{"formula": "the aqueous cleavage of the Mo-O bond of MoO2(OH)-OMoO2OH (a cluster model of MoO3) by acetic acid", "case": "3 further explicit waters, etchant at 1 mol/L, a path on which the metal first binds the new group", "xc": "ωB97M-V/C-PCM//B3LYP-D4", "remark": "this method missed its lab check; the change with temperature is unreliable; the metal has fewer neighbors than in many solids, so may react far more easily than its film; the metal may hold too few waters; ωB97M-V's barriers on metals are below measured ones; forms with a further bridge, which can be much lower, were left out", "decadic logarithm of the Eyring–Polanyi rate per bond in s⁻¹ at 80 °C with etchant at 1 mol dm⁻³": 4.3}
{"formula": "the aqueous cleavage of the Si-N bond of Si(NHSiH3)(OH)2-NHSiH3 (a cluster model of silicon nitride) by HF2⁻", "case": "3 further explicit waters, etchant at 1 mol/L, associative path", "xc": "r2SCAN-D4/SMD//B3LYP-D4", "remark": "this method missed its lab check; ωB97M-V's Si-N barriers are far below those from measured etch rates", "decadic logarithm of the Eyring–Polanyi rate per bond in s⁻¹ at 25 °C with etchant at 1 mol dm⁻³": 4.8}
{"formula": "ethylenediamine-mediated hydrolysis of the organosilicate low-k model compound Si(OH)F2–CH3 at its Si–C bond in aqueous medium", "case": "3 added explicit waters, c(etchant) = 1 mol/L, along the associative path", "xc": "ωB97M-V/C-PCM//B3LYP-D4", "remark": "this method missed its lab check; the change with temperature is unreliable", "decadic logarithm of the Eyring–Polanyi rate per bond in s⁻¹ at 80 °C with etchant at 1 mol dm⁻³": -10.2}
{"formula": "Si–O scission in Si(OH)2F-OH(aq) by F⁻(aq)", "case": "3 added explicit waters, c(etchant) = 1 mol/L, along the associative path", "xc": "PBE0-D3(BJ)/SMD//B3LYP-D4", "remark": "this method missed its lab check; the change with temperature is unreliable", "decadic logarithm of the Eyring–Polanyi rate per bond in s⁻¹ at 80 °C with etchant at 1 mol dm⁻³": 0.3}
{"formula": "Ge–Ge bond scission by HF2⁻ in water for the germanium model cluster Ge(GeH3)(OH)2–GeH3", "case": "1 extra explicit H2O, etchant concentration 1 mol/L, stepwise via adduct", "xc": "ωB97M-V/C-PCM//B3LYP-D4", "remark": "this method missed its lab check; the change with temperature is unreliable; with so few waters the barrier may be far off; ωB97M-V's barriers for Ge and SiGe are far above those from measured etch rates", "decadic logarithm of the Eyring–Polanyi rate per bond in s⁻¹ at 80 °C with etchant at 1 mol dm⁻³": -4.8}
{"formula": "the aqueous cleavage of the Zr-O bond of Zr(OH)3-OSi(OH)3 (a cluster model of a silicate of Zr) by H3PO4", "case": "3 further explicit waters, etchant at 1 mol/L, a path on which the metal first binds the new group", "xc": "ωB97M-V/SMD//B3LYP-D4", "remark": "this method missed its lab check; the change with temperature is unreliable; the metal has fewer neighbors than in many solids, so may react far more easily than its film; the metal may hold too few waters; ωB97M-V's barriers on metals are below measured ones; forms with a further bridge, which can be much lower, were left out", "decadic logarithm of the Eyring–Polanyi rate per bond in s⁻¹ at 80 °C with etchant at 1 mol dm⁻³": 5.8, "decadic logarithm of the Eyring–Polanyi rate per bond in s⁻¹ at 160 °C with etchant at 1 mol dm⁻³": 7.1}
{"formula": "silicon nitride wet-etch step in which aqueous H3O⁺ breaks the Si-N bond of the model cluster Si(OH)3-NHSiH3 by acid hydrolysis", "case": "1 extra explicit H2O, etchant concentration 1 mol/L, stepwise via adduct", "xc": "DLPNO-CCSD(T)/CBS//B3LYP-D4 plus ωB97M-V/SMD solvation", "remark": "this method missed its lab check; the change with temperature is unreliable; with so few waters the barrier may be far off; ωB97M-V's Si-N barriers are far below those from measured etch rates", "decadic logarithm of the Eyring–Polanyi rate per bond in s⁻¹ at 80 °C with etchant at 1 mol dm⁻³": 7.8, "decadic logarithm of the Eyring–Polanyi rate per bond in s⁻¹ at 160 °C with etchant at 1 mol dm⁻³": 7.4}
{"formula": "H3PO4-promoted aqueous-phase hydrolysis of the Si-O linkage in the Si(OH)3-OSi(OSiH3)3 cluster representing SiO2", "case": "3 added explicit waters, c(etchant) = 1 mol/L, along the associative path", "xc": "r2SCAN-D4/SMD//B3LYP-D4", "remark": "this method missed its lab check; the change with temperature is unreliable", "decadic logarithm of the Eyring–Polanyi rate per bond in s⁻¹ at 80 °C with etchant at 1 mol dm⁻³": 1.9, "decadic logarithm of the Eyring–Polanyi rate per bond in s⁻¹ at 160 °C with etchant at 1 mol dm⁻³": 1.8}
{"formula": "aqueous oxidation of the Si-Si bond of Si(AsH2)(SiH3)(OH)-SiH3 (a cluster model of silicon with arsenic) by H2O2", "case": "3 additional explicit water molecules, 1 M etchant, stepwise oxidation", "xc": "LC-ωPBE-D3(BJ)/SMD//B3LYP-D4", "remark": "this method missed its lab check; the change with temperature is unreliable", "decadic logarithm of the Eyring–Polanyi rate per bond in s⁻¹ at 80 °C with etchant at 1 mol dm⁻³": -5.1}
{"formula": "Al–O bond-breaking reaction of the Al2O3 model cluster Al(OH)2(H2O)-OAl(OH)2(H2O) with HO2⁻ (O–O bond retained) in water", "case": "plus 3 explicit H2O, etchant conc. 1 M, route beginning with attachment of the incoming group to the metal", "xc": "PBE0-D3(BJ)/SMD//B3LYP-D4", "remark": "this method missed its lab check; the change with temperature is unreliable; the metal has fewer neighbors than in many solids, so may react far more easily than its film; the metal may hold too few waters; ωB97M-V's barriers on metals are below measured ones; forms with a further bridge, which can be much lower, were left out", "decadic logarithm of the Eyring–Polanyi rate per bond in s⁻¹ at 80 °C with etchant at 1 mol dm⁻³": 6.4}
{"formula": "oxidative reaction of the HO2⁻ ion with the Ge–Ge linkage of GeH2(GeH3)–GeH3 (a molecular model of germanium) in aqueous medium", "case": "one-step oxidation pathway at c_etchant = 1 M, model with 2 additional explicit H₂O", "xc": "PBE0-D3(BJ)/SMD//B3LYP-D4", "remark": "this method missed its lab check; the change with temperature is unreliable; ωB97M-V's barriers for Ge and SiGe are far above those from measured etch rates", "decadic logarithm of the Eyring–Polanyi rate per bond in s⁻¹ at 80 °C with etchant at 1 mol dm⁻³": -4.7}
{"formula": "SiH(SiH3)2-SiH3 silicon model cluster with its Si-Si bond oxidized by H2O2 + H3O⁺ in aqueous solution", "case": "extra explicit H2O: 3, etchant: 1 M and preassociated, oxidation: single-step", "xc": "ωB97M-V/C-PCM//B3LYP-D4", "remark": "this method missed its lab check; another saddle is lower in this method", "log10 of the reaction rate per bond in 1/s from the Eyring equation at 25 °C with the preassociated etchant complex at 1 M": -13.0}
{"formula": "aqueous cleavage of the Ga-O bond of Ga(OH)2(H2O)-OZn(OH)(H2O)2 (a cluster model of an oxide of In, Ga, Zn or Sn, such as IGZO or ITO) by OH⁻", "case": "hydrolysis in 1 M etchant with 3 extra explicit solvent waters", "xc": "r2SCAN-D4/SMD//B3LYP-D4", "remark": "this method missed its lab check; the change with temperature is unreliable; the metal has fewer neighbors than in many solids, so may react far more easily than its film; the metal may hold too few waters; ωB97M-V's barriers on metals are below measured ones; forms with a further bridge, which can be much lower, were left out", "decadic logarithm of the Eyring–Polanyi rate per bond in s⁻¹ at 80 °C with etchant at 1 mol dm⁻³": 9.1}
{"formula": "aqueous-phase H3PO4 attack cleaving the B–O linkage of a B(OH)2-OSi(OH)3 cluster representing borosilicate glass", "case": "4 added explicit waters, c(etchant) = 1 mol/L, along the associative path", "xc": "PBE0-D3(BJ)/SMD//B3LYP-D4", "remark": "this method missed its lab check; the change with temperature is unreliable", "decadic logarithm of the Eyring–Polanyi rate per bond in s⁻¹ at 80 °C with etchant at 1 mol dm⁻³": 3.5, "decadic logarithm of the Eyring–Polanyi rate per bond in s⁻¹ at 160 °C with etchant at 1 mol dm⁻³": 3.2}
{"formula": "H2SO4-promoted aqueous-phase hydrolysis of the Si-O linkage in the Si(OSiH3)3-OH cluster representing SiO2", "case": "3 extra explicit H2O, [preassociated etchant] = 1 M, associative mechanism", "xc": "r2SCAN-D4/SMD//B3LYP-D4", "remark": "this method missed its lab check; the change with temperature is unreliable", "log10 of the reaction rate per bond in 1/s from the Eyring equation at 80 °C with the preassociated etchant complex at 1 M": 0.1, "log10 of the reaction rate per bond in 1/s from the Eyring equation at 160 °C with the preassociated etchant complex at 1 M": 0.7}
{"formula": "the aqueous cleavage of the Sn-O bond of Sn(OH)3-OSn(OH)3 (a cluster model of SnO2) by H3PO4", "case": "4 further explicit waters, etchant at 1 mol/L, a path on which the metal first binds the new group", "xc": "ωB97M-V/C-PCM//B3LYP-D4", "remark": "this method missed its lab check; the change with temperature is unreliable; rough, as its top isn't a saddle; the metal has fewer neighbors than in many solids, so may react far more easily than its film; the metal may hold too few waters; ωB97M-V's barriers on metals are below measured ones; forms with a further bridge, which can be much lower, were left out", "decadic logarithm of the Eyring–Polanyi rate per bond in s⁻¹ at 80 °C with etchant at 1 mol dm⁻³": 4.8, "decadic logarithm of the Eyring–Polanyi rate per bond in s⁻¹ at 160 °C with etchant at 1 mol dm⁻³": 6.4}